{"formula": "Cu in place of one Ru atom 0.8 Å below the stepped Ru(10-15) surface", "xc": "RPBE on rescaled rev-vdW-DF2 geometries", "remark": "the same calculation in rev-vdW-DF2 missed its lab check on pure metals", "substitutional formation energy E_form (Cu supplied by solid copper, Ru removed to solid ruthenium) [eV]": 0.16, "segregation energy relative to the equivalent site 3.9 Å below the surface (negative if this site is favored) [eV]": -0.62}